Crystal & System & Functional & Remark & Result \\
\hline
amorphous InZnO_x (In/Zn = 5/1) & O atom (bonded to 3 In; to 4 In without the defect; 1.88 Å from the defect) at interstitial H (charge +1; as a hydroxyl; nearest metals In at 2.6 Å, In at 2.6 Å, In at 2.6 Å, In at 2.8 Å and In at 3.4 Å) & HSE06 on r²SCAN geometries & such values missed their lab check; a learned potential made the glass & electric quadrupole coupling constant C_Q of the O-17 nucleus 3.72 MHz \\
amorphous InGaZnO_x (In/Ga/Zn molar ratio 1/2/1) & O atom (neighbours Ga at 1.83 Å (which has 4 O), Ga at 1.90 Å (5 O), Zn at 2.02 Å (3 O); 3.66 Å from the defect) at an O vacancy holding one H (charge -1; as H on metal; the missing O was bonded to 1 In, 1 Ga and 1 Zn; nearest metals Ga at 1.8 Å, Zn at 2.1 Å, In at 2.6 Å, Zn at 3.0 Å and Ga at 3.2 Å) & r2SCAN & such values missed their lab check; a learned potential made the glass; it may ionize in a larger cell; metals trap two of the electrons, and in HSE06 such forms are almost never as stable as charge +1; the sign means little, as η is near 1 & electric quadrupole coupling constant C_Q of the O-17 nucleus -3.87 MHz; EFG asymmetry parameter η 0.94 \\